Simulation summary

Compound, System, Functional, Remark, Common logarithm of k_des in s⁻¹ for the volatile product at 250 °C, log10 γ (γ = reaction probability per collision) at 250 °C
amorphous SiO2 with 4.1 OH per nm², "reaction [C4H9O3P]H* + RuCp2 → [C4H9O3P]Ru(C5H5)* + CpH (RuCp2 = bis(cyclopentadienyl)ruthenium) at a full inhibitor layer of butylphosphonic acid (bound by BuPO3H2 + OH* → PC4H10O3* + H2O; 3.4 per nm²), 1.45 nm² cell, gas at 10 Pa", transition-state theory on r²SCAN+rVV10, not checked against measurements; one patch of a glass that a learned potential made; the slab has a lower form; with estimated vibrations, 7.1, -22.8